rhombohedral AlLaO3, substitutional Sc on the Al site, in its lowest form at each charge
functional: HSEsol
remark: rough, as the host's stress is far from linear; the supercell may bias an open shell's anisotropy; not checked against measurements
lowest principal value of the elastic dipole (positive if it expands the crystal) (charge +1, Fermi level at the valence band top): 10.2 eV
middle principal value of the elastic dipole (positive if it expands the crystal) (charge +1, Fermi level at the valence band top): 20.1 eV
highest principal value of the elastic dipole (positive if it expands the crystal) (charge +1, Fermi level at the valence band top): 20.3 eV

the reaction Ru(Me-amd)2(CO)2* → Ru(Me-amd)(CO)2* + Me-amd* on Al-terminated RuAl(100) precovered with 14.9 Al per nm², 1.61 nm² cell, Me-amd: N,N'-dimethylacetamidinate
functional: r2SCAN+rVV10//rev-vdW-DF2
remark: the same calculation in rev-vdW-DF2 missed its lab check on clean surfaces' barriers; the surface itself rearranges; the layer is metastable; the clean surface was searched harder than the layer; DFT didn't follow the whole path; it binds differently on the clean surface; the clean surface's value is doubtful
energy of the transition state less that on the clean surface, both relative to the gas: -0.71 eV

Os (P63/mmc), free-standing 0.65 nm thick (0001) film, 3 atomic layers, with 7.7 H atoms/nm² adsorbed in an ordered layer on the top face, 300 K, current along [11-20]
functional: PBEsol on rescaled r2SCAN geometries
remark: not checked against measurements
ballistic conductance per width (Fermi level shifted by -0.2 eV): 8.94 G₀/nm
ballistic conductance per width (Fermi level shifted by -0.1 eV): 9.77 G₀/nm
ballistic conductance per width (Fermi level shifted by +0.1 eV): 10.6 G₀/nm
ballistic conductance per width (Fermi level shifted by +0.2 eV): 11.1 G₀/nm

Ta-doped Σ9 (221)[1-10] symmetric tilt grain boundary of fcc Rh, substituting on the most open Rh site, one solute atom per 0.87 nm²
functional: DFT (r2SCAN)
remark: this method missed its lab check
segregation energy from a substitutional site in bulk Rh (negative if bound): 0.06 eV

(001)-oriented monoclinic HfO2 between (001)-oriented TaN electrodes, N atom (bonded to 5 Ta at 2.02 to 2.46 Å; 3.5 Å from the defect's centre; in the electrode's outer plane) at Al on Hf's site (3.2 Å into the monoclinic HfO2(001) from the electrode's outer plane) in a stack
functional: PBEsol ΔSCF on r2SCAN geometries
remark: atoms' shifts narrowly missed their lab check; one small model of the interface; the stack has a lower, rebuilt form; includes a wider rearrangement of the stack; atoms move off their sites
core-level N 1s binding-energy shift (relative to the same atom without the defect): -0.47 eV
initial-state part of the N 1s shift (relative to the same atom without the defect): -0.41 eV
final-state (screening) part of the N 1s shift (relative to the same atom without the defect): -0.06 eV

NiSi(010) (clean surface, Pnma indexing, b = shortest axis), Cl atom (bonded to Si of the surface) of reacted WCl5 (split into Cl4W (on Ni and Si) and Cl (on Si)), coverage 0.89 per nm²
functional: r2SCAN ΔSCF on r2SCAN+rVV10 geometries
remark: not checked against measurements; the thin slab distorts; the surface is metastable, as it has a lower form; other products may be lower
core-level Cl 2p3/2 binding-energy shift (relative to Cl bonded to H in gaseous HCl, after adding the adsorbate-free surface's work function): -4.14 eV
initial-state part of the Cl 2p3/2 shift (relative to Cl bonded to H in gaseous HCl, after adding the adsorbate-free surface's work function): -0.35 eV
final-state (screening) part of the Cl 2p3/2 shift (relative to Cl bonded to H in gaseous HCl, after adding the adsorbate-free surface's work function): -3.79 eV

Mn at the coincidence interface of Ru(0001) with TiN(001), one solute atom per 1.01 nm², matched at 16:11 surface cells, rotated by 4.3°, TiN strained by 3.1% and -0.2%
functional: RPBE
remark: the same calculation in r2SCAN missed its lab check; an idealized interface, with no sites tried inside the TiN
Rice-Wang change in the work of separation per solute atom (negative if embrittling) (solute on the TiN fracture surface): 2.50 eV

bare tetragonal W2N(001), of the β-Mo2N type, ordered monolayer of the carboxylic acid C7H6O2 (R-COOH → RCOO* + ½ H2, R = phenyl), 3.64 molecules per nm², 2 per cell
functional: rev-vdW-DF2
remark: not checked against measurements; the uncoated surface has a lower, rebuilt form; a carboxylate has bent over, and binds through its carbon too; a ring has leant over, and binds through its carbons
reaction energy per molecule (from the uncoated surface and the gas, negative if favourable): -3.28 eV
reaction energy per area (from the uncoated surface and the gas, negative if favourable): -12.0 eV/nm²

a-In-Ga-O (cation ratio In:Ga = 2:1), O atom (bonded to 1 In and 2 Ga; to 2 In and 2 Ga without the defect; 2.63 Å from the defect) at interstitial H (charge -1; as a hydroxyl; nearest metals In at 2.6 Å, In at 2.8 Å, In at 2.8 Å, In at 2.8 Å and Ga at 2.8 Å)
functional: HSE06 on r2SCAN geometries
remark: such values missed their lab check; a learned potential made the glass; metals trap two of the electrons, and in HSE06 such forms are almost never as stable as charge +1; includes a lasting rearrangement of the glass
quadrupole coupling C_Q of ¹⁷O: 5.32 MHz

gas-phase silylation reaction GeH4 + SiHCl3 → GeH3SiCl3 + H2
functional: ωB97M-V//ωB97X-D3(BJ)
remark: not checked against measurements
activation enthalpy at 298 K (from separated reactants, singlet path): 280.2 kJ/mol

a-In-Zn-O (cation ratio In:Zn = 1:1), In atom (bonded to 5 O; 3.59 Å from the defect) at interstitial H (charge -1; as a hydroxyl; nearest metals In at 2.6 Å, In at 2.7 Å, In at 3.2 Å, In at 3.2 Å and In at 3.4 Å)
functional: LAK on r2SCAN geometries
remark: such values missed their lab check, which had only other elements; a learned potential made the glass; it may ionize in a larger cell; metals trap two of the electrons, and in HSE06 such forms are almost never as stable as charge +1
quadrupole coupling C_Q of ¹¹⁵In: -288 MHz

IrCl3* + Si* → IrCl2* + SiCl* on Ir(111) (7.8 Si/nm² precoverage), 1.03 nm² cell
functional: optB88-vdW//rev-vdW-DF2
remark: the same calculation in rev-vdW-DF2 missed its lab check on clean surfaces' barriers; only an estimate, as no saddle converged; the clean surface's value is doubtful; the top lies below the separated reactants or products
energy of the transition state less that on the clean surface, both relative to the gas: 0.26 eV

initially bare wurtzite ZnO(10-10) after replacing 1.5 O per nm² by 2 Br apiece, 1.34 nm² cell
functional: r2SCAN+rVV10
remark: a rebuilt layer, which a real surface needn't reach
shift of the vacuum level from the unmodified surface (against the potential deep in the slab): 0.05 eV

AlAs, complex of substitutional Si on the Al site and substitutional Si on the Al site, charge 0, Cs symmetry, atom: the defect's Si with the shorter distance to its nearest As, with 4 As as neighbours
functional: DFT (r2SCAN)
remark: the defect has a further local mode, which wasn't calculated
single-atom (Einstein) wavenumber (stiffest axis, with all other atoms held): 362 cm-1
single-atom (Einstein) wavenumber (middle axis, with all other atoms held): 331 cm-1
single-atom (Einstein) wavenumber (softest axis, with all other atoms held): 330 cm-1

CW (P-6m2), dissolved Fe, rich limits set by the pure elements or spontaneous vacancies, ignoring other compounds
functional: DFT (r2SCAN)
remark: not checked against measurements
equilibrium activation energy of diffusion as an interstitial, from its most stable site (W-rich): 6.89 eV
equilibrium activation energy of diffusion as an interstitial, from its most stable site (C-rich): 7.35 eV

beta-Ga2O3 (C2/m), complex of substitutional Ti on the Ga site and the Ga vacancy, charge -2, on the Ga site with 4 O at 1.84 to 1.87 Å, atom: O with 3 Ga at 1.89 to 1.94 Å, 2.0 Å from the defect
functional: DFT (r2SCAN)
Bader charge of O (ground state): -1.27 e
change in the Bader charge of O (from the perfect crystal): 0.04 e

Si(100)-(2×1), with one Cl on each dimer atom, after 6.8 exchanges per nm² of Cl for F, one impact of a neutral 25 eV Ar atom, incident along the normal, aimed at a point 0.1 Å from the highest Si atom, on a line that passes 0.59 Å from F 1.5 Å above the top and 0.10 Å from Si at the top, slab at 0 K
functional: RPBE on r2SCAN geometries
remark: not checked against measurements; one trajectory, not a mean
lasting energy change (of the relaxed slab and whatever left it, at rest, over the untouched slab and the free projectile): 3.24 eV

AlN, complex of substitutional Si on the Al site and the N vacancy, charge -3, spin 1/2, about Cs symmetry, nucleus: Al with 3 N at 1.91 to 1.93 Å and 1 Si at 2.33 Å, 2.33 Å from the atom with the most spin, mean of 2 alike
functional: DD-PBE0 on HSE06 geometries
quadrupole coupling eQVzz/h of ²⁷Al: -7.21 MHz
net spin on the atom (in its Voronoi cell): 0.102 electrons

transition state for cleaving the Ge-Si bond of the GeH2(SiH3)-SiH3 cluster model of SiGe with water in aqueous solution, 2 further explicit waters, in pure water, direct path with no adduct; at this point: Ge-O forms, Ge-Si breaks and H transfer
functional: ωB97M-V/SMD//B3LYP-D4
Ge-Si Wiberg bond order (bond to the leaving group): 0.38
intrinsic atomic orbital charge on the central Ge: 0.50 e
intrinsic atomic orbital charge on the leaving Si: -0.12 e
Ge-O Wiberg bond order (forming bond): 0.46

[Hf(C7H5O2)(OH)3(H2O)2](aq), pentagonal bipyramidal, singlet, ligand bound by 2 carboxyl O; ligand, in any protonation state: benzoate
functional: ωB97M-V/SMD//B3LYP-D4 with 12 explicit outer waters
total intrinsic atomic orbital charge on the outer waters: -0.12 e

adsorbate-free hexagonal La2O3(0001) surface, 1.20 nm² cell
functional: r2SCAN+rVV10
highest occupied level of the slab's upper half (relative to vacuum): -5.77 eV
lowest unoccupied level of the slab's upper half (relative to vacuum): -1.35 eV

(2×1)-reconstructed Ge(100) with one Cl on every dimer atom after Cl→F exchange of 1.6 per nm², reaction Cl(surface) + HF(g) → F(surface) + HCl(g), 1.28 nm² cell
functional: rev-vdW-DF2//r2SCAN+rVV10
remark: r2SCAN+rVV10 missed its lab check on metals
mean reaction energy (from zero up to this coverage): 0.38 eV
mean reaction energy (from 0.8 per nm² up to this coverage): 0.36 eV

CdF2(111), reaction Cd* + F* + SiBr4(g) → CdBr* + SiFBr3(g) at a top Cd atom (originally bonded to 7 F), 1.50 nm² cell
functional: RPBE//r2SCAN+rVV10
remark: not checked against measurements
reaction energy of the ligand's uptake: -1.18 eV

alpha-Al2O3 (R-3c), Cl on O's site next to Ge on Al's site, in its lowest form at each charge
functional: hybrid DFT (HSE06)
remark: not checked against measurements
transition level above valence band (0/-1): 7.01 eV
pressure coefficient of the transition level's height above the valence band (0/-1): 21 meV/GPa
pressure coefficient of the transition level's depth below the conduction band (0/-1): 30 meV/GPa

CdTe (F-43m), in compression along [100], other stresses relaxed
functional: DFT (r2SCAN)
remark: past the first instability in r2SCAN
lowest phonon frequency (over a small supercell's wavevectors without the translations, negative if imaginary, at 30% compressive strain): -0.26 THz

a-In-Zn-O (cation ratio In:Zn = 2:1), O atom (neighbours Zn at 1.83 Å (which has 3 O), Zn at 1.97 Å (5 O), In at 2.04 Å (4 O); 2.59 Å from the defect) at an O vacancy (charge +2; the missing O was bonded to 1 In and 3 Zn; nearest metals Zn at 1.9 Å, Zn at 2.3 Å, Zn at 2.4 Å, In at 2.5 Å and In at 3.3 Å), 1 eV broadening, energy scale calibrated to ZnO's measured peak
functional: LAK with a full core hole on r2SCAN geometries
remark: not checked against measurements; a learned potential made the glass
peak cross-section of the O K-edge absorption (1st of 4 peaks): 0.84 Mb
peak cross-section of the O K-edge absorption (2nd of 4 peaks): 0.98 Mb
peak cross-section of the O K-edge absorption (3rd of 4 peaks): 0.49 Mb
peak cross-section of the O K-edge absorption (4th of 4 peaks): 0.36 Mb

polar orthorhombic (Pca21) HfO2 with Nd on 6.25% of the cation sites and compensating vacancies on 1.56% of the O sites, clamped to the polar phase's (001) plane at 0% biaxial strain, in its own lowest orientation, one quasi-random Hf30Nd2O63 cell
functional: HSE06 on r2SCAN+rVV10 geometries
remark: not checked against measurements; 4f levels left out
calculated band gap (counting any defect levels): 4.9 eV

substitutionally Ga-doped MgZnO2 (Pmc21, 12.5% of Zn sites, 2.6×10²¹ cm⁻³), ordered alloy, periodic array of neutral dopants, at the undoped r2SCAN lattice, no spin-orbit coupling
functional: TASK on r2SCAN geometries
remark: not checked against measurements
number of free electrons per dopant: 1

GaN, complex of substitutional F on the N site and substitutional Mn on the Ga site, charge +2, spin 2, about Cs symmetry, nucleus: Mn with 3 N at 1.90 to 1.92 Å and 1 F at 2.29 Å, part of the defect and with the most spin
functional: PBEsol on HSE06 geometries
net spin on the atom (in its Voronoi cell): 3.603 electrons

polar Pca2_1 Hf0.5Zr0.5O2(001) slab between the Ti faces of two TiN(111) electrodes shorted together, 8 cation planes thick, ordered alloy, rock-salt TiN strained to fit the film, single domain, polarization counted from cubic fluorite, with Sn in place of all the outermost cations at its top interface, polarized away from the top interface, at the interface that the polarization points toward
functional: r2SCAN+rVV10
remark: not checked against measurements; an interface reacted; the film became distorted at an interface; the film reconstructed here
areal density of contacts from the film's Zr to the electrode's Ti: 12.6 per nm²
shortest length of contacts from the film's Zr to the electrode's Ti: 2.94 Å
mean length of contacts from the film's Zr to the electrode's Ti: 3.34 Å

α-cristobalite SiO2(101) surface with 4.9 single silanol groups/nm², reaction O-SiH(NMe2)(OH)* + H2O → O-SiH(OH)2* + HNMe2 (co-reactant's ligand exchange; following O-H* + SiH(NMe2)3 → O-SiH(NMe2)2* + HNMe2 and then O-SiH(NMe2)2* + H2O → O-SiH(NMe2)(OH)* + HNMe2; the grafted Si is bonded to one O of the surface), 1.63 nm² cell
functional: r2SCAN+rVV10
zero-point correction to the activation barrier (from the adsorbed state): 0.05 eV
zero-point correction to the transition-state energy (relative to the separated reactants): 0.15 eV
zero-point correction to the adsorption energy before reaction: 0.11 eV
zero-point correction to the reaction energy (from the separated reactants to the separated products): 0.07 eV

single Pb atom on freestanding 1T-HfS2 monolayer with one S vacancy in the top S layer
functional: RPBE on r2SCAN+rVV10 geometries
remark: the same calculation in r2SCAN+rVV10 missed its lab check
binding energy (at its deepest site, against the free atom, positive if bound): 2.33 eV
energy relative to the free atom (at the transition state for passing through): 2.39 eV
energy relative to an adatom on the pristine sheet (at its deepest site): -0.81 eV
energy relative to an adatom on the pristine sheet (at the transition state for passing through): 3.91 eV